| formula | space group | case | method | remark | result |
|---|---|---|---|---|---|
| an isolated pair of neutral Ru and Hg atoms | - | lowest electronic state found, classical scattering by the repulsive part of the potential, by centre-of-mass energy | scalar-relativistic r2SCAN | not checked against measurements | σMT(E = 100 eV) 5.49 Å²; σMT(E = 300 eV) 3.55 Å²; σMT(E = 1000 eV) 2.07 Å²; σMT(E = 3000 eV) 1.17 Å² |
| zinc-blende AlP | F-43m, #216 | Mo-for-Al substitution (Mo_Al) | DD-RSH-CAM | - | highest thermodynamically stable charge state 1 e; lowest stable net charge -1 e |
| step Zn(acac)_ad → Zn_ad + acac_ad on the Rh(111) slab | - | acac: acetylacetonate | optB88-vdW//rev-vdW-DF2 | this method puts whole depositions too far uphill | ΔrE for separately adsorbed species 0.08 eV |
| SiO2(101) surface (α-cristobalite) bearing 4.9 OH/nm² as single silanols | - | reaction O-H* + SiMe3(NHSiMe3) → O-SiMe3* + SiMe3(NH2) (first ligand exchange), periodic surface cell, 1.63 nm² | rev-vdW-DF2//r2SCAN+rVV10 | r2SCAN+rVV10 missed its lab check on barriers | forward reaction barrier from the adsorbed state 0.75 eV; saddle-point energy relative to the separated reactants -0.08 eV; reverse barrier from the adsorbed products 1.05 eV; overall activation energy, largest rise from any state to a later one, with desorption included 0.75 eV |
| initially bare AlN(10-10), after adsorbing 2.2 HBr per nm² | - | reaction HBr(g) → HBr(surface, split or whole), 0.93 nm² cell | rev-vdW-DF2//r2SCAN+rVV10 | not checked against measurements | mean reaction energy between zero coverage and this coverage -3.45 eV; average ΔE of reaction over the coverage range from 1.1 per nm² to the present coverage -3.65 eV |
| clean ruthenium (0001) surface | - | reaction Hf(NMe2)4 → C8H23HfN4* + H* (by C-H scission; Hf(NMe2)4 = tetrakis(dimethylamido)hafnium) at a full inhibitor layer of pyridine (bound by pyridine → pyridine*; 2.5 per nm²), less one molecule per cell,, 1.57 nm² surface unit cell, gas-phase pressure of 10 Pa | transition-state theory on rev-vdW-DF2//r2SCAN+rVV10 | not checked against measurements; assumes that the H is carried off; other bonds change too; the inhibitors move aside, over an unknown barrier; with estimated vibrations | log10 of net reaction events per site per second at 150 °C, disregarding competing reactions 3.2; log10 of net reaction events per site per second at 250 °C, disregarding competing reactions 1.3; log10 of net reaction events per site per second at 350 °C, disregarding competing reactions 0.1 |
| [PO3(OH)]2- (solvent: water) | - | tetrahedral geometry, singlet state | ωB97M-V/SMD//B3LYP-D4 with 12 explicit outer waters | - | mean sum of IAO partial charges on the outer water molecules -0.61 e |
| 3-atom rhodium nucleus on the surface of monolayer MoTe2 | - | lowest-energy geometry found, no chemical reaction with the support | rev-vdW-DF2 | the same calculation in r2SCAN+rVV10 missed its lab check; rests on an intact structure that is metastable against reacting with the surface | −E_form per atom of the adsorbed cluster, relative to isolated adatoms (positive = stable) 0.42 eV; excess energy per atom relative to the bulk metal 2.32 eV; cluster binding energy per atom with respect to atoms in vacuum (> 0 if bound) 3.79 eV |
| amorphous In-Ga-Zn-O (In:Ga:Zn = 5:1:3) | - | random O atom, no defects | r2SCAN with a full core hole | such values missed their lab check; a learned potential made the glass | mean O K-edge absorption threshold energy over the 3 sites coordinated to 2 In and 1 Zn (defined at 0.25 Mb, 1 eV broadening, energy axis calibrated on the measured ZnO peak) 531.18 eV; mean O K-edge absorption threshold energy over the 7 sites coordinated to 2 In and 2 Zn (defined at 0.25 Mb, 1 eV broadening, energy axis calibrated on the measured ZnO peak) 531.85 eV; O K-edge XAS onset energy averaged over the 4 sites coordinated by 3 In (at a cross section of 0.25 Mb, broadened by 1 eV, aligned to the experimental ZnO peak) 531.27 eV; mean O K-edge absorption threshold energy over the 5 sites coordinated to 3 In and 1 Zn (defined at 0.25 Mb, 1 eV broadening, energy axis calibrated on the measured ZnO peak) 531.65 eV; centroid of the O K-edge X-ray absorption spectrum between 528 and 548 eV, broadened by 1 eV, aligned to the experimental peak of ZnO and averaged over 32 sites 538.39 eV; minimum over 32 sites of the intensity-weighted mean energy of the O K-edge absorption in the 528–548 eV range, with 1 eV broadening and calibration to the measured ZnO peak 537.93 eV |
| gaseous Mg(OH)⁻ | - | singlet, anion of: hydroxomagnesium | ωB97X-D3(BJ) | - | net Hirshfeld charge on the Mg atom -0.49 e; sum of Hirshfeld atomic charges over the OH ligand -0.51 e |
| a free-standing (-111) film of 6 cation layers cut from monoclinic (P21/c) HfO2 | - | 2×1 cell, bare, doped with 2 Al for Hf and 1 O vacancy per 87 Å² cell, dopants in the second cation layer | one-shot HSE06 on r2SCAN+rVV10 orbitals and geometries | the same calculation in r2SCAN+rVV10 missed its lab check | segregation energy relative to the film center (negative = favorable) -0.176 eV per Al |
| InGaZnO4 in the amorphous phase | - | Zn atom (bonded to 4 O at 1.91 to 2.11 Å), defect-free, melt-quenched sample 2 | r2SCAN with semicore states | such values missed their lab check; a learned potential made the glass | ⁶⁷Zn quadrupolar coupling constant C_Q -23.5 MHz |
| amorphous Si3N4, surface groups: 4.3 NH2/nm² + 4.3 NH/nm² | - | (cyclopentadienyl)tris(dimethylamido)hafnium adsorbed on a full inhibitor layer of butanal (bound by butanal → C4H8O*; 0.9 per nm²), simulation cell cross-section 1.16 nm² | r2SCAN+rVV10 | not checked against measurements; one patch of a glass that a learned potential made; the slab has a lower form | E_ads of the molecule (negative = bound) -1.18 eV |
| amorphous In-Ga-Zn-O (In:Ga:Zn = 2:1:1) | - | In atom (bonded to 5 O; 3.67 Å from the defect) at an O vacancy holding two H (charge +2; as one H on metal and a hydroxyl; the missing O was bonded to 2 In and 2 Zn; nearest metals Zn at 1.9 Å, In at 2.2 Å, In at 2.2 Å, Zn at 2.6 Å and Zn at 3.5 Å) | DFT-r2SCAN | not checked against measurements; a learned potential made the glass; without the cell's charged background, about 0.2 eV higher per unit of positive charge; with the core hole its sign may differ | initial-state In 1s binding energy relative to the average for indium in the defect-free film 0.44 eV; initial-state ΔBE(In 1s) vs. the same atom without the defect 0.00 eV |
| formation of CN⁻ and neutral CN by electron attachment to gas-phase C2N2 | - | parent molecule: cyanogen | PBE0-D3(BJ)//ωB97X-D3(BJ) | not checked against measurements | Eth (thermochemical, 0 K) 2.35 eV |
| H⁺ fragment ion production via e⁻ + SiHBr → SiBr + H⁺ + 2e⁻ in the gas phase | - | - | B2GP-PLYP-D3(BJ)//ωB97X-D3(BJ) | not checked against measurements | Eth (thermochemical, 0 K) 16.55 eV |
| Rh2Si | Pnma, #62 | exchange of a host Rh atom with a neighboring Rh vacancy, 2.77 Å hop, Δr = (0.32, -0.5, 0.13) in fractional coordinates, Rh 4c site (NN Si, 2.47 Å) → Rh 4c site (NN Si, 2.39 Å) | r2SCAN + a wind-force scattering model | this method missed its lab check; its sign is often wrong in transition metals | electron-wind coefficient K = Z*_wind ρ for current along the jump (negative for a push along the electron flow) -251 μΩ·cm; wind effective valence times resistivity, K, for current flow parallel to a (negative sign for a wind force along the electron flow) -83 μΩ·cm; wind-force coefficient for electromigration, K = ρZ*_wind, with j ∥ b (negative = force in the direction of electron flow) -367 μΩ·cm |
| 2H-WSe2 | P63/mmc, #194 | Hf-for-W substitution (Hf_W), each chemical potential set to the energy per atom of the pure element | r2SCAN+rVV10 with HSE06 band edges | not checked against measurements | defect formation energy with EF halfway between the VBM and CBM -1.56 eV; favoured charge state with the Fermi energy at the middle of the band gap -1 e |
| W((CH3)3CN)2(N(CH3)2)2 adsorbed on W(110) | - | - | detailed balance with unit sticking on optB88-vdW//rev-vdW-DF2 | the same calculation in rev-vdW-DF2 missed its lab check on binding energies | log10 of the thermal desorption rate constant k_des in s⁻¹ at 200 °C -25.8; log10 of the thermal desorption rate constant k_des in s⁻¹ at 300 °C -17.2; log10 of the thermal desorption rate constant k_des in s⁻¹ at 400 °C -11.1 |
| amorphous HfO2 surface with an OH density of 6.7 nm⁻² | - | reaction Ta(NMe2)5 → Ta(NMe2)4* + NMe2* (with one of the surface's OH pulled off it and onto the Ta, so that the unit has no bond to the surface; Ta(NMe2)5 = pentakis(dimethylamido)tantalum), simulation cell cross-section 1.19 nm² | r2SCAN+rVV10 | not checked against measurements; a product has no bond to the surface, and might desorb; one patch of a glass that a learned potential made | E(adsorbed products) − E(separated reactants) -0.97 eV |
| GaAs(110), with one OH on each top Ga and one H on each top As | - | etch step *AsH + HF(g) → F (on 1 Ga) + *AsH-H (HF splitting its H-F bond), 1.35 nm^2 surface supercell | rev-vdW-DF2//r2SCAN+rVV10 | not checked against measurements; the surface is metastable, as it has a lower form | adsorption energy before reaction (negative if bound) -0.84 eV; energy of reaction, separated reactants to product 0.09 eV |
| electron-attachment-induced fragmentation of vapor-phase TiHCl3 into TiCl3⁻ and neutral H | - | - | PBE0-D3(BJ)//ωB97X-D3(BJ) | not checked against measurements | Eth (thermochemical, 0 K) -0.04 eV |
| acid hydrolysis of the Si–N bond in the silicon nitride cluster model Si(NH2)(OH)2-N(SiH3)2 by H3O⁺ in aqueous solution | - | 3 additional explicit H₂O, etchant at 1 mol L⁻¹, associative reaction path | LC-ωPBE-D3(BJ)/SMD//B3LYP-D4 | this method missed its lab check; the change with temperature is unreliable; ωB97M-V's Si-N barriers are far below those from measured etch rates | base-10 logarithm of the per-bond Eyring rate in s⁻¹ at 80 °C and an etchant concentration of 1 mol L⁻¹ 7.0; base-10 logarithm of the per-bond Eyring rate in s⁻¹ at 160 °C and an etchant concentration of 1 mol L⁻¹ 5.8 |
| gaseous InF(dmp) | - | name: (3-dimethylaminopropyl)fluoroindium | ωB97M-V//ωB97X-D3(BJ) | not checked against measurements | IP_ad 5.97 eV |
| Hf0.5Zr0.5O2:Sc (Pca2₁, 6.25% cation-site substitution, 1.56% of O sites vacant for charge balance) | - | fully relaxed, single Hf15Zr15Sc2O63 SQS | DFT-r2SCAN | not checked against measurements | Hill-averaged bulk modulus 211 GPa; Hill shear modulus, GH 105 GPa |
| F on O's site in amorphous In-Zn oxide (In:Zn = 1:5) | - | at an O site originally bonded to Zn at 1.94 Å, Zn at 1.94 Å, Zn at 2.03 Å, Zn at 2.14 Å | DFT-HSE06 | a learned potential made the glass; not checked against measurements; one site in one model | energy of reaction of ½F2 with the oxygen vacancy of charge 0 to give a filled site of charge +1 (Fermi level at the bottom of the conduction band, negative if energetically favourable) -4.78 eV; energy of reaction of ½F2 with the oxygen vacancy of charge +2 to give a filled site of charge +1 (Fermi level at the bottom of the conduction band, negative if energetically favourable) -4.02 eV |
| elementary step CO* → C* + O* on IrAl(110) (Al/Ir-terminated) | - | - | RPBE//rev-vdW-DF2 | not checked against measurements | ΔrE for separately adsorbed species 2.09 eV |
| polar o-phase (Pca21) ZrO2 (001) film with 6 layers of metal ions and vacuum on both sides | - | polar c axis, F⁻ adsorption on the positive face and H⁺ adsorption on the negative face, 1 of each per 27 Å² surface cell | LDA on r2SCAN+rVV10 geometries | not checked against measurements | surface energy per unit area (mean of both faces, relative to the crystal and free HF at 0 K) 1.20 J/m^2; relative energy ΔE taking the bulk m-phase (P21/c) and isolated HF at 0 K as zero 372.8 meV per cation; bulk energy difference ΔE, parent phase minus monoclinic (P21/c) phase 40.1 meV per cation |
| amorphous In-Ga-Zn-O (In:Ga:Zn = 1:2:1) | - | O atom (bonded to 1 Ga and 2 Zn; 2.99 Å from the defect) at interstitial H (charge -1; as a hydroxyl; nearest metals Ga at 2.5 Å, Ga at 2.6 Å, Ga at 2.9 Å, Ga at 3.0 Å and Zn at 3.2 Å) | DFT-r2SCAN | such values missed their lab check; a learned potential made the glass; metals trap two of the electrons, and in HSE06 such forms are almost never as stable as charge +1 | ¹⁷O quadrupolar coupling constant C_Q 5.59 MHz; asymmetry ηQ of the quadrupole coupling tensor 0.40 |
| Ga2O3 in the amorphous phase | - | O atom (bonded to 3 Ga; to 2 Ga without the defect; 3.02 Å from the defect) at an O vacancy holding one H (charge -1; as H on metal; the missing O was bonded to 3 Ga; nearest metals Ga at 1.7 Å, Ga at 1.9 Å, Ga at 2.3 Å, Ga at 3.4 Å and Ga at 3.6 Å) | DFT-r2SCAN | not checked against measurements; a learned potential made the glass; metals trap two of the electrons, and in HSE06 such forms are almost never as stable as charge +1; without the cell's charged background, about 0.2 eV higher per unit of positive charge; with the core hole its sign may differ | initial-state O 1s binding energy relative to the average for oxygen in the defect-free film -0.14 eV; initial-state ΔBE(O 1s) vs. the same atom without the defect 0.38 eV |
| AlCl_ads on copper (111) | - | - | detailed balance with unit sticking on RPBE//rev-vdW-DF2 | the same calculation in rev-vdW-DF2 missed its lab check on binding energies | log10 of the thermal desorption rate constant k_des in s⁻¹ at 200 °C -2.6; log10 of the thermal desorption rate constant k_des in s⁻¹ at 300 °C 0.5; log10 of the thermal desorption rate constant k_des in s⁻¹ at 400 °C 2.7 |
| MoSi2 | I4/mmm, #139 | Ni-for-Si substitution (Ni_Si) | r2SCAN + defect scattering theory | not checked against measurements; only the initial slope, as a whole at.% may add far less; may not be converged with the cell's size; it's magnetic in only some functionals | isotropic average of the dilute-limit defect resistivity per at.% 134 μΩ cm per at.%; specific residual resistivity along the a axis (dilute limit) 153 μΩ cm per at.%; c-axis residual resistivity per atomic percent in the dilute limit 96.1 μΩ cm per at.% |